First-principles data

Compound & System & Theory & Remark & κ$_{L}$ (⊥ c, 300 K) [W/mK] & κ$_{L}$ ∥ c at room temperature [W/mK] \\
\hline
4H-SiC & Sc$_{\mathrm{C}}$, 4H phase, 1×10²⁰ cm⁻³ of off-center Sc_C(h) in the +1 charge state, akin to a vacancy-interstitial complex, without electron-phonon scattering & r2SCAN + T-matrix and Boltzmann transport & this method missed its lab check on dopants that give free carriers; the defect's scattering is probably a little low & 181 & 163 \\